Computed values

Crystal  Space group  Case  Functional  Result
Ni  Fm-3m  (111) surface, 10.2 Å film  LDA  electronic density of states near the Fermi level (within about 0.2 eV) 1.881 states/eV per atom; spin polarization near the Fermi level -80.98 %; maximum atom-resolved spin moment 0.648 Bohr magnetons
ordered HfGe0.5Si1.5  C2, no. 5  -  PBEsol  electronic density of states near the Fermi level (within about 0.2 eV) 0.304 states/eV per atom